First-principles data

FeMn3Si4 (R3, #146)
functional: DFT-LDA
electronic density of states near the Fermi level (within about 0.4 eV): 0.979 states/eV per atom
spin polarization near the Fermi level: -12.09 %
largest single-site spin moment (m_max): 0.670 Bohr magnetons

GaY6As2Se3 (C2/m, #12)
functional: DFT (PBEsol)
remark: doubtful: it relaxed to a cell whose proportions differ from the given one's by over 8%
electronic density of states near the Fermi level (within about 0.4 eV): 0.317 states/eV per atom

RhY2Si2 (C2/m, #12), Ag_{Rh} center, substituted fraction x = 1/6
functional: HISS
electronic density of states near the Fermi level (within about 0.4 eV): 0.422 states/eV per atom

YSc3Sb4 (Cmmm)
functional: WC
electronic density of states near the Fermi level (within about 0.4 eV): 0.196 states/eV per atom

Cu5Mg (P6/mmm, #191)
functional: AM05
electronic density of states near the Fermi level (within about 0.4 eV): 0.321 states/eV per atom

AlHf2Ge4 (P-4m2, #115)
functional: r2SCAN+SOC
electronic density of states near the Fermi level (within about 0.4 eV): 0.258 states/eV per atom

Al8Mo3 (C2/m, #12), W_{Mo} center (11-fold site), substituted fraction x = 1/9
functional: rev-vdW-DF2
remark: doubtful: the average over energy may be far from the value at the Fermi level itself, and can even change the other way
electronic density of states near the Fermi level (within about 0.4 eV): 0.203 states/eV per atom

Ga2Y6O (Fm-3m, #225)
functional: r2SCAN meta-GGA
electronic density of states near the Fermi level (within about 0.4 eV): 0.876 states/eV per atom

Sn2S3Te (P3m1)
functional: r2SCAN+D3(BJ)
electronic density of states near the Fermi level (within about 0.4 eV): 0.196 states/eV per atom

Pd5Se2 (P-1, #2), I_{Se} center, substituted fraction x = 1/8
functional: HISS
electronic density of states near the Fermi level (within about 0.4 eV): 0.379 states/eV per atom

CaZn2Sb2 (Amm2)
functional: HSE06 hybrid DFT
electronic density of states near the Fermi level (within about 0.4 eV): 0.060 states/eV per atom

Al4GaIr5 (P4/mmm, #123), neutral V_{Ir} center (site 1 of 3), supercell of 40 atoms
functional: r2SCAN meta-GGA
electronic density of states near the Fermi level (within about 0.4 eV): 0.222 states/eV per atom

Sn4AuAg2 (C2/m, #12)
functional: MS-PBEl
electronic density of states near the Fermi level (within about 0.4 eV): 0.396 states/eV per atom

HfNb3WC5 (R3m), neutral Hf-on-Nb antisite (site 1 of 3), 40-atom cell
functional: HISS
electronic density of states near the Fermi level (within about 0.4 eV): 0.248 states/eV per atom

In2PtMg6 (P31m, #157), Cd_{In} center, substituted fraction x = 1/12
functional: mBEEF
electronic density of states near the Fermi level (within about 0.4 eV): 0.349 states/eV per atom

In3RhCa2 (P63/mmc, #194), neutral V_{Ca} center, supercell of 36 atoms
functional: r2SCAN+SOC
electronic density of states near the Fermi level (within about 0.4 eV): 0.513 states/eV per atom

Cu2SiSe4 (I-42m, #121)
functional: HISS
electronic density of states near the Fermi level (within about 0.4 eV): 0.586 states/eV per atom

NiZr8 (I4/mmm, #139)
functional: r2SCAN+rVV10
electronic density of states near the Fermi level (within about 0.4 eV): 1.386 states/eV per atom

NiPtIr2La6 (R3, #146)
functional: HSE06 hybrid DFT
electronic density of states near the Fermi level (within about 0.4 eV): 0.613 states/eV per atom

BiYLaTe (R3m, #160), P_{Te} center, substituted fraction x = 1/7
functional: r2SCAN meta-GGA
electronic density of states near the Fermi level (within about 0.4 eV): 0.413 states/eV per atom

Ti6VMoC6N2 (Pm)
functional: DFT (PBEsol)
electronic density of states near the Fermi level (within about 0.4 eV): 0.350 states/eV per atom
maximum zone-centre phonon frequency ω_max of the modelled cell: 745.9 1/cm
alloy formation enthalpy from the R3m parent compounds Ti3MoC3N and Ti3VC3N: -0.784 meV per atom

Co3LuB2 (P6/mmm, #191), neutral V_{Co} center, supercell of 36 atoms
functional: r2SCAN+rVV10
electronic density of states near the Fermi level (within about 0.4 eV): 0.506 states/eV per atom

GaFe8 (I4/mmm, #139), neutral Ga_{Fe} center (14-fold site), supercell of 27 atoms
functional: HSE06 hybrid DFT
electronic density of states near the Fermi level (within about 0.4 eV): 0.353 states/eV per atom
spin polarization near the Fermi level: -35.14 %
total magnetic moment per cell: 63.82 Bohr magnetons
largest single-site spin moment (m_max): 3.025 Bohr magnetons

NiZrSi (P4/nmm, #129), Al_{Ni} center, substituted fraction x = 1/8
functional: DFT (PBEsol)
electronic density of states near the Fermi level (within about 0.4 eV): 0.558 states/eV per atom